Calculated properties

[PBEsol ΔSCF on r2SCAN+rVV10 geometries] α-cristobalite SiO2(101) with 4.9 single silanols per nm², surface O atom (bonded to Si, and to Hf of the adsorbate; 0.3 Å below the adsorbate-free surface's top heavy atom) beside the adsorbed product of the step O-H* + Hf(OMe)4 → O-Hf(OMe)3* + MeOH, coverage 0.61 per nm² (remark: its lab check passed, but had no case like this; the product may have lower forms): BE(O 1s) relative to E_vac of the surface prior to adsorption (single-line experimental calibration) = 536.96 eV, oxygen 1s core-electron binding energy shift (ΔCEBE) from the same level in the substrate = -0.99 eV